Crystal, Space group, System, Method, Density of states within about 0.4 eV of the Fermi level [states/eV per atom], Spin polarisation near the Fermi level [%], Net spin moment of the cell [μB], Largest spin moment on one atom [μB]
LaCoGe, "P4/nmm, tetragonal", "neutral Ge monovacancy, supercell of 24 atoms", OFR2, 0.871, 6.82, 1.568, 0.436
YV2Pd9, "P4/mmm, tetragonal", "In replacing Pd (site 2 of 4), 1 of 18 replaced", DFT-PBEsol, 0.758, 75.21, 6.107, 1.462